Simulation summary

| crystal | system | functional | remark | result |
|---|---|---|---|---|
| clean TiN(100) surface | reaction EtSH → SEt* + H* (by S-H scission, with the H going to the surface's N; EtSH = ethanethiol), 1.16 nm² slab cell, gas phase at 10 Pa | transition-state theory on r2SCAN+rVV10 | this method missed its lab check on sticking probabilities; the product can fall back, so it assumes a further step that takes 1 s; with estimated vibrations | lg(r_net / s⁻¹) per site, competing pathways excluded, T = 150 °C -2.5; lg(r_net / s⁻¹) per site, competing pathways excluded, T = 250 °C -4.5; lg(r_net / s⁻¹) per site, competing pathways excluded, T = 350 °C -5.8; lg(r_net / s⁻¹) per site, competing pathways excluded, T = 450 °C -6.7 |
| amorphous Al₂O₃ surface bearing 7.2 OH groups per nm² | reaction [C6H13S]* + MoO2Cl2 → Cl* + [C6H13S]MoO2Cl at a full inhibitor layer of hexanethiol (bound by HexSH + OH* → C6H13S* + H2O; 4.5 per nm²), 1.11 nm² slab cell, gas phase at 10 Pa | transition-state theory on rev-vdW-DF2//r2SCAN+rVV10 | not checked against measurements; from a constrained structure, not a true saddle; one patch of a glass that a learned potential made; the separated products may be too high; the slab has a lower form; with estimated vibrations | lg(r_net / s⁻¹) per site, competing pathways excluded, T = 250 °C -1.8; lg(r_net / s⁻¹) per site, competing pathways excluded, T = 400 °C -1.5; lg(r_net / s⁻¹) per site, competing pathways excluded, T = 550 °C -1.2 |
| bare (110) face of tungsten | reaction Mo(MeCp)(CO)2(NO) → Mo(MeCp)(CO)(NO)* + CO* (Mo(MeCp)(CO)2(NO) = dicarbonyl(methylcyclopentadienyl)(nitrosyl)molybdenum), 1.13 nm² slab cell, gas phase at 10 Pa | transition-state theory on r2SCAN+rVV10 | this method missed its lab check on sticking probabilities; the adsorbed molecule has a nearly broken bond; the product can fall back, so it assumes a further step that takes 1 s; with estimated vibrations | lg(r_net / s⁻¹) per site, competing pathways excluded, T = 150 °C 0.1; lg(r_net / s⁻¹) per site, competing pathways excluded, T = 250 °C 0.0; lg(r_net / s⁻¹) per site, competing pathways excluded, T = 350 °C 0.0; lg(r_net / s⁻¹) per site, competing pathways excluded, T = 450 °C -0.1 |
| a-Si₃N₄ with 4.3 NH₂/nm² and 4.3 NH/nm² | reaction N-H* + ZrCl4 → N-ZrCl3* + HCl, 1.16 nm² slab cell, gas phase at 10 Pa | transition-state theory on optB88-vdW//r2SCAN+rVV10 | r2SCAN+rVV10 missed its lab check on sticking probabilities; an unconfirmed saddle; its edge-sharing tetrahedra may be unusually reactive; one patch of a glass that a learned potential made; the slab has a lower form; with estimated vibrations | lg(r_net / s⁻¹) per site, competing pathways excluded, T = 150 °C -0.2; lg(r_net / s⁻¹) per site, competing pathways excluded, T = 250 °C 2.4; lg(r_net / s⁻¹) per site, competing pathways excluded, T = 350 °C 3.8; lg(r_net / s⁻¹) per site, competing pathways excluded, T = 450 °C 4.0 |
| amorphous SiO₂ surface bearing 4.1 OH groups per nm² | reaction Mo(CO)6 → Mo(CO)5* + CO at a full inhibitor layer of acetic acid (bound by AcOH + OH* → C2H3O2* + H2O; 3.4 per nm²), 1.45 nm² slab cell, gas phase at 10 Pa | transition-state theory on ωB97M-V//r2SCAN+rVV10 | not checked against measurements; one patch of a glass that a learned potential made; the slab has a lower form; with estimated vibrations | lg(r_net / s⁻¹) per site, competing pathways excluded, T = 150 °C -7.7; lg(r_net / s⁻¹) per site, competing pathways excluded, T = 250 °C -6.3; lg(r_net / s⁻¹) per site, competing pathways excluded, T = 350 °C -5.3 |
| bare (0001) face of ruthenium | reaction Ru(EtCp)2 → C14H17Ru* + H* (by C-H scission; Ru(EtCp)2 = bis(ethylcyclopentadienyl)ruthenium) at a full inhibitor layer of (dimethylamino)trimethylsilane (bound by SiMe3(NMe2) → SiC5H14N* + ½ H2; 1.9 per nm²), 1.57 nm² slab cell, gas phase at 10 Pa | transition-state theory on r2SCAN+rVV10 | not checked against measurements; assumes that the H is carried off; from a constrained structure, not a true saddle; the inhibitors move aside, over an unknown barrier; the top may be a constrained point on the way into the layer; with estimated vibrations | lg(r_net / s⁻¹) per site, competing pathways excluded, T = 150 °C -1.0; lg(r_net / s⁻¹) per site, competing pathways excluded, T = 250 °C -1.3; lg(r_net / s⁻¹) per site, competing pathways excluded, T = 350 °C -1.4 |
| bare Mo(110) | reaction MoO2Cl2 → MoO2Cl* + Cl* at a full inhibitor layer of chlorotrimethylsilane (bound by SiMe3Cl → SiC3H9* + Cl*; 2.0 per nm²), 1.54 nm² cell, gas at 10 Pa | transition-state theory on optB88-vdW//r2SCAN+rVV10 | not checked against measurements; an unconfirmed saddle; the inhibitors move aside, over an unknown barrier; the product can fall back, so it assumes a further step that takes 1 s; with estimated vibrations | lg(r_net / s⁻¹) per site, competing pathways excluded, T = 250 °C 2.8; lg(r_net / s⁻¹) per site, competing pathways excluded, T = 400 °C 2.2; lg(r_net / s⁻¹) per site, competing pathways excluded, T = 550 °C 1.8 |
| bare Cu(111) | reaction [C8H17S]* + Hf(NMe2)4 → NMe2* + [C8H17S]Hf(NMe2)3 (Hf(NMe2)4 = tetrakis(dimethylamido)hafnium) at a full inhibitor layer of 1-octanethiol (bound by OctSH → C8H17S* + ½ H2; 6.1 per nm²), 1.48 nm² cell, gas at 10 Pa | transition-state theory on rev-vdW-DF2//r2SCAN+rVV10 | not checked against measurements; a surface atom is drawn up, over an unknown barrier; an inhibitor lifts off the surface, over an unknown barrier; from a constrained structure, not a true saddle; the final products' energy is unknown; with estimated vibrations | lg(r_net / s⁻¹) per site, competing pathways excluded, T = 150 °C -47.1; lg(r_net / s⁻¹) per site, competing pathways excluded, T = 250 °C -39.1; lg(r_net / s⁻¹) per site, competing pathways excluded, T = 350 °C -33.7 |